Crystal  Space group  System  Theory  Remark  Result
NiAgIn4  P4/mmm  -  r²SCAN  -  a-axis lattice constant 4.442 Å; unit-cell parameter c 6.560 Å
CdAtCl  C2  -  optPBE-vdW  doubtful: it includes the strain energy of another functional's geometry  formation energy referenced to the I-42d phases of CdAt2 and CdCl2 8.695 meV per atom
Ta4Co5Sb5  I-4  Pd-on-Co substitution (PdCo) (7-fold site), 1 in 10  r²SCAN  -  a-axis lattice constant 9.317 Å; unit-cell parameter c 5.946 Å; average bond length at the dopant site (7 nearest neighbors) 2.631 Å; relative change in volume per atom 1.764 %
SnZnSeTe  P6_3mc  ultrathin sheet, 2 layers  LDA  doubtful  ionisation energy 6.15 eV
V2PtSi2  P4/mbm  -  SevenNet-l3i5 (machine-learned potential)  -  lowest ω_opt(Γ) (< 0 if imaginary) 27.31 cm^-1
Zn2C2P3N  Cc  -  PET-OMAD-S (machine-learned potential)  -  volume per atom 20.0 A^3/atom
GaAlBAs3  Cm  (010) surface, 7.5 Å film  HSE  -  surface energy 0.71 J m-2
PbO2(001) surface  C2/m  8.4 Å film  r²SCAN+rVV10  -  E_vac − E_CBM 7.21 eV
In3GaP4(100) surface  I-42m  5.8 Å film  LDA  -  ionisation energy 5.29 eV
PtAuSn4  P4/mmm  -  r²SCAN  -  volume per atom 24.0 A^3/atom
AgCuInGaSe2Te2  C2  -  GGA-PBEsol  -  volume per atom 27.0 A^3/atom
V4Mo3Co  P4/mmm  Hf-on-Mo substitution (Hf_Mo) (8-fold site), 1 in 12  PBEsol+DMFT  -  largest paramagnetic-state d-shell local moment at long times 0.489 μB; largest instantaneous d-shell magnetic moment 1.870 μB
SrZnRhSn2  P4/nmm  -  GGA-PBEsol  -  lowest ω_opt(Γ) (< 0 if imaginary) 30.84 cm^-1
In2Ga6P7As  R3m  Hg-on-Ga substitution (HgGa) (site 6 of 6), 1 in 18  OFR2  doubtful: it includes the strain energy of another functional's geometry  ΔE_sub 1.83 eV
BaSrHg4  F-43m  -  GGA-PBEsol  -  formation energy from the elements -0.45 eV atom⁻¹
TiNi8  I4/mmm  (100) surface, 11.1 Å film  GGA-PBEsol  -  workfunction 4.76 eV